DFT results

crystal	space group	functional	result	expt.
orthorhombic TiOCl2 (titanyl chloride)	Imm2	r²SCAN+D4	density 2.84 g/cm³; energy above competing phases 96 meV/atom	TiOCl2 (cubic): density = 2.44 g/cm³ (X-ray diffraction)
tetragonal Ga4Ge2Pt3	I4/mmm	r²SCAN	density 10.52 g/cm³; energy above competing phases 12 meV/atom; cohesive energy 4.54 eV/atom; states at Fermi level 0.35 per eV per atom	-
monoclinic BiLaO2Te	C2/m	r²SCAN+rVV10	density 8.04 g/cm³; energy above competing phases 19 meV/atom; cohesive energy 5.17 eV/atom	-
orthorhombic AlSrZn4	Cmmm	r²SCAN	density 5.62 g/cm³; energy above competing phases 28 meV/atom; cohesive energy 2.13 eV/atom; states at Fermi level 0.26 per eV per atom	-